crystal; case; method; remark; result
the aqueous oxidation of the Si-As bond of SiH2(OH)-AsH2 (a cluster model of arsenic-doped silicon) by H2O2 with NH3; 3 further explicit waters, etchant at 1 mol/L, its parts already together, multistep oxidation; PBE0-D3(BJ)/SMD//B3LYP-D4; this method missed its lab check; "G(reactant complex) − G(separated reactants) at 25 °C 14.1 kJ mol⁻¹; G(TS1) − G(separated reactants) for Si–O bond formation with H transfer at 25 °C 45.7 kJ mol⁻¹; Gibbs free energy of the intermediate (adduct) relative to the separated reactants at 25 °C 31.9 kJ mol⁻¹; Gibbs energy at 25 °C of the 2nd TS (forming bond As–O, breaking bonds Si–As and O–O, one hydrogen transfer) minus that of the separated reactants 45.6 kJ mol⁻¹; Gibbs free energy of the product complex relative to the separated reactants at 25 °C -355.6 kJ mol⁻¹"
gas-phase proton-transfer reaction Zr(NH2)F3 + NH3 → Zr(NH2)2F2 + HF; -; r2SCAN-D4//ωB97X-D3(BJ); the same calculation in ωB97M-V missed its lab check on transition metals' reaction enthalpies; reaction enthalpy ΔH_r (298 K) 117.5 kJ mol⁻¹
non-crystalline In-Zn oxide of metal composition In:Zn = 1:1; O atom (bonded to 1 In and 2 Zn at 1.86 to 2.07 Å), pristine, quenched model 7; LAK on r2SCAN geometries; "such values missed their lab check; a learned potential made the glass"; C_Q(¹⁷O) 4.75 MHz
clean GaN(10-10) surface; ordered monolayer of the phosphonic acid C6H6F9O3P (R-PO(OH)2 → RPO3H* + H*, R = 1H,1H,2H,2H-perfluorohexyl, H* on a surface anion), packing density 2.03 molecules/nm², 1 per supercell; rev-vdW-DF2; "this kind of calculation missed its lab check; such tilts were far too large; protons moved, so the layer isn't quite the equation's product"; polar angle of the tail axis measured from the substrate normal 71 degrees
non-crystalline In-Ga oxide of metal composition In:Ga = 1:1; "Ga atom (bonded to 4 O; 3.88 Å from the defect) at interstitial H (charge +1; as a hydroxyl; nearest metals In at 2.7 Å, In at 2.7 Å, In at 2.8 Å, Ga at 3.0 Å and Ga at 3.4 Å)"; HSE06 on r2SCAN geometries; "such values missed their lab check; a learned potential made the glass"; ⁷¹Ga C_Q 13.2 MHz
2H-AlN; B replacing Al neighboring Sc replacing Al (B_{Al}–Sc_{Al}), charge 0, atom: Sc with 4 N at 2.03 to 2.08 Å, part of the defect; r2SCAN ΔSCF; such values missed their lab check, which had only other elements; "Sc 2p binding energy minus that of scandium substituting for aluminum in charge state 0 0.03 eV; initial-state Sc 2p binding-energy shift with respect to the Sc_Al defect with charge 0 0.09 eV; final-state contribution to the Sc 2p core-level shift relative to Sc on the Al site in charge state 0 -0.06 eV"
H interstitial near the m-HfO2(001)/a-SiO2 interface; 0.2 Å into the amorphous SiO2 from interface 2, bonded to 1 O at charge +2, bonded to 1 Hf + 1 Si at charge -1, Fermi level at the VBM of monoclinic HfO2, against H2 molecules; DFT (r2SCAN); "one site in one model; not checked against measurements"; "formation energy of the +2 charge state -1.14 eV; formation energy of the +1 charge state -2.12 eV; formation energy of the -1 charge state 4.48 eV"
non-crystalline Ga-Zn oxide of metal composition Ga:Zn = 2:1; "O atom (of a hydroxyl; neighbours Zn at 1.98 Å (which has 4 O), Ga at 2.03 Å (5 O); H at 0.968 Å; 0.97 Å from the defect) at interstitial H (charge +1; as a hydroxyl; nearest metals Zn at 2.3 Å, Ga at 2.4 Å, Zn at 2.8 Å, Ga at 3.0 Å and Ga at 3.1 Å), spectral broadening 1 eV, measured ZnO peak used as the energy calibration standard"; LAK with a full core hole on r2SCAN geometries; "such values missed their lab check; a learned potential made the glass"; "photon energy at which the O K-edge absorption cross section first reaches 0.25 Mb 533.32 eV; O K-edge XAS intensity-weighted average energy (IWAE, 528–548 eV) 539.54 eV; O K-edge XAS peak position (1st of 3 peaks) 535.4 eV; hν at the 2nd of 3 O K-edge absorption maxima 540.2 eV; hν at O K-edge XAS peak 3 of 3 545.1 eV"
C-type (bixbyite) Y2O3(111) without adsorbates; "surface Y atom (bonded to 5 O, and to C of the adsorbate; 0.9 Å below the adsorbate-free surface's top heavy atom) beside reacted SiMe3Cl (split into C3H9Si (on O and Y) and Cl (on Y)), coverage 0.52 × 10¹⁴ cm⁻²"; HSE06 ΔSCF on r2SCAN+rVV10 geometries; "its lab check passed, but had no case like this; its calibration, in a metal, may not carry over; other products may be lower; less sure for a transition metal in a compound"; Y 3d5/2 core ionization energy (relative to the vacuum level of the surface with no adsorbate, calibrated using one experimental peak) 161.29 eV
gas-phase reaction ZrCl3(OSiH3) → ZrCl2(OSiH3) + Cl; -; a collision-limit estimate on r2SCAN-D4//PBE0-D3(BJ); not checked against measurements; "log10 of the upper limit to the high-pressure-limit rate constant (s⁻¹) at 200 °C -36.4; log10 of the upper limit to the high-pressure-limit rate constant (s⁻¹) at 300 °C -27.0; log10 of the upper limit to the high-pressure-limit rate constant (s⁻¹) at 400 °C -20.4"
migration of tungsten in the plane of the coincidence interface between Ir(111) and the Ti-terminated (111) face of TiN; surface cell ratio 16:13, misorientation 13.9°, ε1 = 0.8% and ε2 = 0.8% in TiN; DFT-PBEsol; "the same calculation in r2SCAN missed its lab check; an idealized interface; metastable, as the host can rebuild around the defect"; ΔE_seg (reference: most stable solute site in bulk Ir, negative = segregation favored) 0.18 eV
amorphous GeO2; reaction Ge-O + NH3 → Ge-NH2 + H-O of one molecule with one Ge-O bond, at one 1.77 Å bond picked as typical, with the attacked Ge bonded to 4 O, and the leaving O to 2 Ge at an angle of 113° to the bond; r2SCAN+rVV10; "a learned potential made the glass; other bonds change too; the attacked bond doesn't fully break"; "change in zero-point energy from the isolated gas molecule and empty glass to the transition state 0.07 eV; change in zero-point energy on reaction (from the free molecule and the empty glass) 0.11 eV"